Calculated properties

| compound | space group | system | method | remark | result |
|---|---|---|---|---|---|
| trigonal Mg2CdZn5O8 | P3m1, no. 156 | neutral Zn_{Mg} (site 1 of 2), 48-atom host supercell | HSE06 | - | computed largest eigenvalue gap in the neighborhood of the Fermi level 1.794 eV; computed E_gap (HOMO-LUMO) 1.794 eV |
| monoclinic ScIn2Hf4N7 | C2/m, no. 12 | neutral Va_{In}, 28-atom simulation cell, with respect to the elemental phases | PBEsol | - | formation energy E_f -1.71 eV |
| orthorhombic VPd4Ni3Ge4 | Amm2, no. 38 | neutral native vanadium interstitial, 36-atom host supercell | r2SCAN | doubtful | DOS within ~0.4 eV of E_F 0.497 states/eV per atom; spin polarization near the Fermi level -10.39 %; net magnetic moment of the simulation cell (spin only) 4.955 μ_B; maximum atom-resolved spin moment 1.491 μ_B |
| cubic Ti4Ni5Ag3Al4 | P-43m, no. 215 | - | vdW-DF2 | - | cell volume per atom 15.2 Å3/atom |